HSE06 on r2SCAN geometries gives an O atom (bonded to 1 In and 4 Zn; 2.63 Å from the defect) at interstitial H (charge -1; as H on metal; nearest metals Zn at 1.6 Å, Zn at 1.7 Å, Zn at 2.7 Å, Zn at 2.8 Å and In at 2.8 Å) in a-InZnO (In:Zn = 1:5) (remark: such values missed their lab check; a learned potential made the glass; usually not the lowest form at this charge) an oxygen-17 quadrupolar coupling C_Q of -1.91 MHz.